reaction cymene* + O* → cyclo[C(C(CH3)2)CHCHC(CH3)CHCH]* + OH* on Ru(0001), cymene: p-cymene by harmonic transition-state theory on rev-vdW-DF2 (remark: this method missed its lab check on barriers) → log10 of the forward rate coefficient in s⁻¹ per surface site at 200 °C, for unit coverages of the reactants -0.6, log10 of the forward rate coefficient in s⁻¹ per surface site at 300 °C, for unit coverages of the reactants 1.9, log10 of the forward rate coefficient in s⁻¹ per surface site at 400 °C, for unit coverages of the reactants 3.6, log10 of the reverse rate coefficient in s⁻¹ per surface site at 300 °C, for unit coverages of the reacting species 2.4
MoO2Br2* → MoOBr2* + O* on Mo(110) precovered with 5.3 Br/nm², 1.12 nm² surface supercell by harmonic transition-state theory on rev-vdW-DF2 (remark: this method missed its lab check on clean surfaces' barriers; the layer rearranges into a higher form than its reference, and a lower one may exist; the saddle has no imaginary mode on a rigid slab; may be too fast, as any rise to the separated fragments isn't counted) → log10(k_f/s⁻¹) at 200 °C 11.1, log10(k_f/s⁻¹) at 300 °C 11.4, log10(k_f/s⁻¹) at 400 °C 11.6